DFT results

3R-molybdenum disulfide, +1.5% uniaxial strain along [11-20] by GFN1-xTB (tight binding) (remark: doubtful: it relaxed to a cell whose proportions differ from the given one's by over 8%) => min. optical phonon freq. at Γ (imag. as negative) 234.8 1/cm
CdHgMn2Te4 [P3m1], on the lattice of CdHgZn2Te4 by HSE06 => min. optical phonon freq. at Γ (imag. as negative) 19.14 1/cm
Pt2Te [P63/mmc] by PBEsol => min. optical phonon freq. at Γ (imag. as negative) 57.65 1/cm
orthorhombic La$_2$CdSi [Pmmm] by PBEsol => min. optical phonon freq. at Γ (imag. as negative) 70.60 1/cm
orthorhombic ordered Ga$_{0.2}$Al$_{0.8}$Sb$_{0.2}$As$_{0.8}$ [Imm2], at 6 GPa by r²SCAN => min. optical phonon freq. at Γ (imag. as negative) 56.47 1/cm
α-tin monoxide [P4/nmm], -1% uniaxial strain along [110] by HSE06+D3(BJ) => min. optical phonon freq. at Γ (imag. as negative) 120.6 1/cm
tetragonal Mn$_2$PdGe [P4/mmm] by r²SCAN => min. optical phonon freq. at Γ (imag. as negative) 104.2 1/cm
rhombohedral Ag$_2$Ni$_3$In [R-3m] by PET-OMat-S (machine-learned potential) => min. optical phonon freq. at Γ (imag. as negative) 49.18 1/cm
trigonal CsLiPdF$_6$ [P312] by PBEsol => min. optical phonon freq. at Γ (imag. as negative) 48.15 1/cm
CuInSe2 [P-4m2] by PBEsol => min. optical phonon freq. at Γ (imag. as negative) 49.94 1/cm, mean κ$_{lat}$ (T = 300 K) 8.545 W/(m K), κ$_L$ (⊥ c, 300 K) 8.970 W/(m K), lattice thermal conductivity parallel to c (300 K) 7.694 W/(m K), isotropic average of the lattice thermal conductivity tensor at 300 K in the absence of isotopic disorder 8.630 W/(m K) [observed: CuInSe2 (I-42d): thermal conductivity = 0.086 W/(cm K) (273 K); CuInSe2 (chalcopyrite, I-42d): thermal conductivity = 0.086 W/(cm K), thermal conductivity = 0.09 W/(cm K), or 9 W/(m K)]
monoclinic H$_2$SO$_4$ (sulfuric acid) [C2/c], at 1.5 GPa by HSE06+D3(BJ) => min. optical phonon freq. at Γ (imag. as negative) 55.95 1/cm
rhombohedral ordered Ga$_{0.5}$Al$_{0.5}$SbS$_3$ [R3m] by rVV10 => min. optical phonon freq. at Γ (imag. as negative) -34.41 1/cm
trigonal ZnIn$_2$GeO$_6$ [P-3m1] by BEEF-vdW => min. optical phonon freq. at Γ (imag. as negative) -47.67 1/cm
tetragonal In$_3$Ga$_2$AlSb$_6$ [P-4m2] by r²SCAN => min. optical phonon freq. at Γ (imag. as negative) 34.92 1/cm, mean κ$_{lat}$ (T = 300 K) 13.35 W/(m K), κ$_L$ (⊥ c, 300 K) 15.04 W/(m K), lattice thermal conductivity parallel to c (300 K) 9.979 W/(m K), isotropic average of the lattice thermal conductivity tensor at 300 K in the absence of isotopic disorder 13.47 W/(m K)
monoclinic CsSnF$_2$Br [Cm], -0.75% uniaxial strain along [010] by PBEsol => min. optical phonon freq. at Γ (imag. as negative) 46.55 1/cm, average ε$_∞$ 3.294, polarization-averaged long-wavelength refractive index 1.815
rhombohedral KIrSe$_2$ [R3m] by r²SCAN => min. optical phonon freq. at Γ (imag. as negative) 99.67 1/cm
rhombohedral RbLaIn$_2$Cl$_6$ [R3] by SevenNet-l3i5 (machine-learned potential) => min. optical phonon freq. at Γ (imag. as negative) 19.40 1/cm
tetragonal PtPdSi$_4$ [P4/mmm], at 15 GPa by PBEsol => min. optical phonon freq. at Γ (imag. as negative) 80.21 1/cm
rhombohedral CdIn$_2$SnO$_6$ [R3] by r²SCAN => min. optical phonon freq. at Γ (imag. as negative) 105.8 1/cm, average ε$_∞$ 4.438, polarization-averaged long-wavelength refractive index 2.107
tetragonal Ba$_2$SbH [P4/nmm] by PET-MAD-S 1.6 (machine-learned potential) => min. optical phonon freq. at Γ (imag. as negative) 46.07 1/cm
monoclinic Cd$_2$SnO$_4$ (cadmium stannate) [C2/m] by r²SCAN => min. optical phonon freq. at Γ (imag. as negative) 75.17 1/cm
orthorhombic Mo$_3$Ru$_4$Al [Cmmm] by PBEsol => min. optical phonon freq. at Γ (imag. as negative) 132.1 1/cm, λ$_e$-ph 0.511, 300 K electron mean free path 5.917 nm
In4Al2PSb5 [P3m1] by PBEsol => min. optical phonon freq. at Γ (imag. as negative) 23.51 1/cm
cubic Sr$_2$AuP [Fm-3m] by PBEsol => min. optical phonon freq. at Γ (imag. as negative) 74.01 1/cm, optical birefringence (extraordinary minus ordinary) 0.000
tetragonal NaLaVO$_4$ [P4/nmm], -2.25% uniaxial strain along [001] by r²SCAN (remark: not the ground state) => min. optical phonon freq. at Γ (imag. as negative) 68.07 1/cm
SC16 gallium arsenide [Pa-3], +2% uniaxial strain along [001] by GFN1-xTB (tight binding) => min. optical phonon freq. at Γ (imag. as negative) 51.73 1/cm
triclinic BaSrB$_2$Se$_5$ [P1], on the lattice of BaSrB2S5 by r²SCAN => min. optical phonon freq. at Γ (imag. as negative) 43.81 1/cm, average ε$_∞$ 5.023, polarization-averaged long-wavelength refractive index 2.241
2H-BaNiO3 [P63/mmc], -1% uniaxial strain along [0001] by SevenNet-0 (machine-learned potential) => min. optical phonon freq. at Γ (imag. as negative) 43.32 1/cm
orthorhombic H$_5$NBr$_2$ [Imm2], at 2 GPa by LDA => min. optical phonon freq. at Γ (imag. as negative) 75.16 1/cm
tetragonal Ti$_2$WIn [P4/mmm] by PBEsol => min. optical phonon freq. at Γ (imag. as negative) 122.9 1/cm
trigonal Ta$_2$Ti$_3$VC$_3$ [P3m1] by PBEsol => min. optical phonon freq. at Γ (imag. as negative) -63.82 1/cm
tetragonal LaRhAsF [P4/nmm] by PBEsol => min. optical phonon freq. at Γ (imag. as negative) 86.92 1/cm